Calculated properties

Task: estimate the DFT (r2SCAN) result for boron in an interstitial position in ditantalum nitride in P$\bar{3}$1m (most stable, B-for-N kick-out, B surrounded by 6 Ta, host N relaxed off lattice sites).
Answer: lowest of the three local vibrational mode energies of B (host atoms fixed) 90 meV, second-lowest of the three local vibrational mode energies of B (host atoms fixed) 90 meV and energy of the highest of the three local vibrational modes of B in a frozen host lattice 94 meV

Task: estimate the PBEsol ΔSCF on r²SCAN+rVV10 geometries result for an N atom (in C8H26N4Zr; bonded to 2 C and Zr; one of 2 alike) of reacted Zr(NMe2)4 (turned into C8H26N4Zr (with H2 from the slab, on O)) on TiO$_2$(001) (anatase, hydroxylated, terminal OH at 4.7 nm⁻²) (adsorption density 0.78 nm⁻²) (remark: not checked against measurements; the real surface's full reconstruction is left out; other products may be lower).
Answer: N 1s binding energy shift with respect to N bound to 2 C and one Zr in gas-phase TDMAZr 0.27 eV

Task: estimate the DFT (r2SCAN) result for an In atom (bonded to 6 O; 3.99 Å from the defect) at interstitial H (charge -1; as H on metal; nearest metals Zn at 1.7 Å, Zn at 1.7 Å, Ga at 2.6 Å, Ga at 3.0 Å and Zn at 3.6 Å) in amorphous 1:3:2 indium-gallium-zinc oxide (remark: such values missed their lab check, which had only other elements; a learned potential made the glass; usually not the lowest form at this charge; the sign means little, as η is near 1).
Answer: ¹¹⁵In quadrupole coupling C_Q (eQV_zz/h) -69 MHz and EFG asymmetry parameter η 0.91

Q: What does r²SCAN on HSE06 geometries give for the magnesium-manganese pair (Mg$_\text{Ga}$–Mn$_\text{Ga}$) in alpha-gallium nitride (charge 0, spin 3/2, about Cs symmetry, nucleus: Ga with 4 N at 1.94 to 1.98 Å, 3.18 Å from the atom with the most spin, mean of 2 alike)?
A: The ⁶⁹Ga quadrupole coupling constant is 11.0 MHz and the Voronoi spin population of the atom is 0.014 electrons.

Q: What does r²SCAN+rVV10 give for CF$_2$ on the (001) face of fluorinated monoclinic ZrO$_2$ with 7.5 bridging F/nm² (adsorbed without dissociation, 0.93/nm²)?
A: The net atoms-in-molecules (Bader) charge on the adsorbate is 0.03 e and the adsorption-induced change in vacuum level, ΔE$_{vac}$ is 0.25 eV.

Q: What does HSE06 at r²SCAN's lattice give for the boron-boron pair (B$_\text{Mg}$–B$_\text{Mg}$) in B1 magnesium oxide (-1 charge state, C_2v configuration)?
A: The 2nd shortest B–O bond length at the defect is 1.441 Å and the minimum B-O bond distance at the defect site is 1.439 Å.

Q: What does r²SCAN+rVV10 give for the band of the C-H stretch of CH2 bonded to C and N (the highest in wavenumber of 4 such; one mode per cell) at the reacting site after the step Si-H* + Hf(NEt2)4 → Si-Hf(NEt2)3* + HNEt2 on Si(100)-(2×1), with one H on each dimer atom (1.2 nm² cell) (remark: the product may have lower forms)?
A: The ω$_{harm}$ is 3049 cm-1, the Morse-estimated fundamental ν$_{01}$ is 2920 cm-1 and the harmonic vibrational frequency upon H-to-D isotopic substitution is 2251 cm-1.

Q: What does HSE06 ΔSCF on r²SCAN+rVV10 geometries give for an O atom (in C4H10AlO; bonded to C and Al, and to Hf of the surface) of the adsorbed product of the step O-H* + AlMe2(OiPr) → O-AlMe(OiPr)* + CH4 on amorphous HfO$_2$ surface at a coverage of 6.7 OH per nm² (adsorption density 0.84 nm⁻²) (remark: not checked against measurements; one small patch, and a learned potential made the glass; the product may have lower forms)?
A: The chemical shift ΔE$_b$ of the O 1s photoelectron line, taking O attached to C and Al in gas-phase AlMe₂(OiPr) as zero is -0.46 eV.

Q: What does LAK on r²SCAN geometries give for an O atom (bonded to 4 In; 3.82 Å from the defect) at an O vacancy (charge 0; the missing O was bonded to 4 In; nearest metals In at 1.8 Å, In at 2.0 Å, In at 2.4 Å, In at 2.7 Å and In at 3.9 Å) in amorphous 10:1:1 indium-gallium-zinc oxide (remark: such values missed their lab check; a learned potential made the glass)?
A: The ¹⁷O quadrupolar coupling constant C_Q is 1.02 MHz.

Q: What does r²SCAN on HSE06 geometries give for C on O's site next to C on O's site in HfZrO4 in Pc (polar orthorhombic phase, Hf and Zr in alternate (001) planes, charge -1, spin 1/2, on the O site with 2 Hf and 2 Zr at a mean 2.19 Å and the O site with 2 Hf and 2 Zr at a mean 2.19 Å, about C1 symmetry, nucleus: Zr with 6 O at 2.04 to 2.76 Å and 2 C at 2.17 to 2.21 Å, 2.21 Å from the atom with the most spin) (remark: this charge is never the stable one)?
A: The Voronoi spin population of the atom is 0.011 electrons.

Task: estimate the RPBE on r²SCAN+rVV10 geometries result for an orthorhombic (Pca2_1) Hf$_{0.5}$Zr$_{0.5}$O$_2$(001) ferroelectric capacitor with Ta-terminated TaN(111) electrodes at zero bias (8 cation planes thick, ordered alloy, rock-salt TaN strained to fit the film, abrupt single-domain model, polarization counted from cubic fluorite, with 1 O added for each outermost cation at its top interface, polarized toward the top interface) (remark: not checked against measurements; an electrode reconstructed; an electrode reconstructed in the reference capacitor; includes any change in the interface's reconstruction).
Answer: uncorrected ΔE$_{ox}$ (stoichiometric → oxidised interface, vs. O$_2$ at 0 K) -3.85 eV per O added

Q: What does HISS + one-dimensional multiphonon theory with HSE06 coupling give for substitutional tin on the lanthanum site in hexagonal lanthanum oxide (spin state with total moment 0 μB for defect charge +1 and 1 μB for defect charge 0, metastable form of the defect at charge +1) (remark: one charge is never the lowest (negative U); other routes probably dominate; such values missed their lab check badly, and real capture can be far faster)?
A: The direct multiphonon electron capture cross-section at room temperature, charge state +1 is 1.6e-17 cm².

Q: What does PBEsol on rescaled r²SCAN geometries give for a free-standing 0.59 nm diameter [0001] nanowire of Al$_3$Ni$_2$ in P$\bar{3}$m1 (wire stoichiometry Al$_6$Ni$_4$, 10 atoms in the 1D unit cell, temperature 300 K, axial current flow) (remark: not checked against measurements)?
A: The ballistic conductance at E − E$_F$ = -0.2 eV is 3.53 G₀, the ballistic conductance at E − E$_F$ = -0.1 eV is 3.13 G₀, the ballistic conductance at E − E$_F$ = +0.1 eV is 0.910 G₀ and the ballistic conductance at E − E$_F$ = +0.2 eV is 1.23 G₀.

Task: estimate the r²SCAN+rVV10 result for the removal of one surface atom as CO2(g) on diamond(111), with one H on each top C atom, after adsorbing 9.1 O per nm² (0.88 nm² cell) (remark: not checked against measurements; an upper bound).
Answer: lowest removal energy found among the sites, with any ligands supplied by the surface 4.13 eV

Task: estimate the r²SCAN ΔSCF on r²SCAN+rVV10 geometries result for a C atom (bonded to 3 C, and to Rh of the surface) of intact adsorbed Ru(EtCp)2 on bare (111)-oriented rhodium surface (adsorption density 1.01 nm⁻²) (remark: its lab check passed, but had no case like this; partly dissociated, with a bond stretched by over 18%).
Answer: E$_B$(C 1s) (E$_F$ = 0, calibrated to one experimental line) 284.33 eV

Task: estimate the DFT (r2SCAN) result for diffusion of the pair of substitutional Si and a vacancy on Ti sites along the Σ13 (510)[001] symmetric tilt grain boundary in rock-salt TiN (remark: not checked against measurements; not relaxed in its magnetic state).
Answer: ΔE$_m$ ([001]) 2.00 eV, lowest activation energy for migration along the boundary minus that in the bulk -1.70 eV and migration barrier in the easiest direction minus the bulk's, plus the segregation energy -3.07 eV